Calculations on amorphous Si79B12Ba9 oxynitride with 19% N with r2SCAN (remark: a learned potential made the glass) yield a low-frequency dielectric constant of 5.661. Calculations on amorphous Si0.577C0.07N0.352:H (29 at.% H, density 1.886 g/cm³) with r2SCAN (remark: a learned potential made the glass) yield a low-frequency dielectric constant of 6.747. Calculations on amorphous Si20.8B11.2Zr3.3Al1.9O52.8N10.1 with r2SCAN (remark: a learned potential made the glass) yield a low-frequency dielectric constant of 5.444. Calculations on amorphous Hf-Ti-Al-O (cation ratio Hf:Ti:Al = 51:25:24) with r2SCAN (remark: a learned potential made the glass) yield a low-frequency dielectric constant of 17.978. Calculations on amorphous B26Zr8.7Si4.7O50.3N10.3 with r2SCAN (remark: a learned potential made the glass) yield a low-frequency dielectric constant of 7.305. Calculations on amorphous (Sn0.73Ge0.21Zr0.06)O2 with r2SCAN (remark: a learned potential made the glass) yield a low-frequency dielectric constant of 12.794. Calculations on amorphous SiN0.786 (density 2.384 g/cm³) with r2SCAN (remark: a learned potential made the glass) yield a low-frequency dielectric constant of 8.849. With r2SCAN, we obtain for amorphous Si61B26Ba7Ti6 oxide (remark: a learned potential made the glass) a low-frequency dielectric constant of 4.883. Calculations on amorphous Si₀.₈₈Zr₀.₁₂O₀.₄₁₂N₁.₀₅₉ with r2SCAN (remark: a learned potential made the glass) yield a low-frequency dielectric constant of 9.080. With r2SCAN, we obtain for amorphous germanium-selenium-sulfur (19 at.% Ge, 73 at.% Se and 8 at.% S) (remark: a learned potential made the glass) a low-frequency dielectric constant of 8.149. With r2SCAN, we obtain for amorphous Ta59Sc23Ti13La5 oxide (remark: a learned potential made the glass) a low-frequency dielectric constant of 21.203. With r2SCAN, we obtain for amorphous Al-doped HfO2 (7 cation % Al) (remark: a learned potential made the glass) a low-frequency dielectric constant of 19.273. Calculations on amorphous Zn45In39W16 oxide with r2SCAN (remark: a learned potential made the glass) yield a low-frequency dielectric constant of 15.305. With r2SCAN, we obtain for amorphous germanium-antimony-selenium-sulfur (22 at.% Ge, 13 at.% Sb, 21 at.% Se and 44 at.% S) (remark: a learned potential made the glass) a low-frequency dielectric constant of 9.321. Calculations on amorphous Si82Al18 oxide with r2SCAN (remark: a learned potential made the glass) yield a low-frequency dielectric constant of 4.142. Calculations on amorphous B0.526N0.474:H (22 at.% H, density 2.014 g/cm³) with r2SCAN (remark: a learned potential made the glass) yield a low-frequency dielectric constant of 5.783. With r2SCAN, we obtain for amorphous Si:H (43 at.% H, density 1.769 g/cm³) (remark: a learned potential made the glass) a low-frequency dielectric constant of 8.147. Calculations on amorphous Hf51Ta26Al15Zr8 oxide with r2SCAN (remark: a learned potential made the glass) yield a low-frequency dielectric constant of 17.349. Calculations on amorphous Al-Si-O (cation ratio Al:Si = 57:43) with r2SCAN (remark: a learned potential made the glass) yield a low-frequency dielectric constant of 6.125. Calculations on amorphous Si40Al25Ge22B13 oxide with r2SCAN (remark: a learned potential made the glass) yield a low-frequency dielectric constant of 5.063. Calculations on amorphous SiN0.515 (density 2.445 g/cm³) with r2SCAN (remark: a learned potential made the glass) yield a low-frequency dielectric constant of 12.222. With r2SCAN, we obtain for amorphous B-Si-Y-O (cation ratio B:Si:Y = 61:23:16) (remark: a learned potential made the glass) a low-frequency dielectric constant of 6.009. With r2SCAN, we obtain for amorphous B-Si-O (cation ratio B:Si = 56:44) (remark: a learned potential made the glass) a low-frequency dielectric constant of 3.637. Calculations on amorphous In-Si-Zn-O (cation ratio In:Si:Zn = 72:19:9) with r2SCAN (remark: a learned potential made the glass) yield a low-frequency dielectric constant of 12.690.